First-principles data

A Si atom (in C3H9Si; bonded to 3 C, and to O of the surface) of reacted SiMe3F (split into C3H9Si (on O) and F (on Hf)) on hydroxylated monoclinic HfO2(-111), with 2.3 terminal OH and 2.3 bridging OH per nm² (coverage 0.76 per nm²) was studied in r2SCAN+rVV10 (remark: other products may be lower), where its length of the shortest silicon–carbon bond equals 1.85 Å, its longest Si–C bond length equals 1.86 Å, its r(Si_ads–O_surf) equals 1.69 Å and its perpendicular height above the outermost heavy atom of the adsorbate-free substrate equals 1.6 Å.
Within LAK on r2SCAN geometries, an O atom (bonded to 1 In, 1 Ga and 2 Zn; 3.11 Å from the defect) at an O vacancy (charge +2; the missing O was bonded to 2 In and 1 Ga; nearest metals Ga at 2.0 Å, In at 2.2 Å, In at 2.5 Å, Ga at 3.3 Å and Zn at 3.6 Å) in amorphous In-Ga-Zn oxide (In:Ga:Zn = 2:1:2) (remark: such values missed their lab check; a learned potential made the glass; includes a lasting rearrangement of the glass) is found to have a NQCC C_Q for ¹⁷O of 1.97 MHz.
Within GGA-PBEsol, wurtzite GaN with Mg on 16.7% of the cation sites and Hf on 16.7% of the cation sites ((0001) film at 0% biaxial strain, one quasi-random Ga32Mg8Hf8N48 cell, single domain) (remark: the same calculation in r2SCAN+rVV10 missed its lab check) is found to have a piezoelectric modulus d$_{33}$,f of a laterally clamped film along the surface normal of 6.71 pm/V.
a germanium dangling bond with two Si back-bonds and one Ge back-bond near the SiO$_{2}$/Si$_{0.75}$Ge$_{0.25}$(001) interface, Si$_{0.75}$Ge$_{0.25}$ relaxed (1.4 Å into the Si0.75Ge0.25 from interface 1, total charge 0, reaction: Ge• + HF → Ge-F + H) was studied in HISS + transition-state theory with a kT/h prefactor (remark: one path at one site in one model; the released atom ends up bonded, not free; not checked against measurements), where its log₁₀ of the forward reaction rate (s⁻¹) including zero-point energy at 125 °C equals -9.6, its log₁₀ of the forward reaction rate (s⁻¹) including zero-point energy at 400 °C equals -0.2, its decadic logarithm of the ZPVE-corrected rate constant of the reverse reaction in s⁻¹ at 125 °C equals -2.2 and its decadic logarithm of the ZPVE-corrected rate constant of the reverse reaction in s⁻¹ at 400 °C equals 4.2.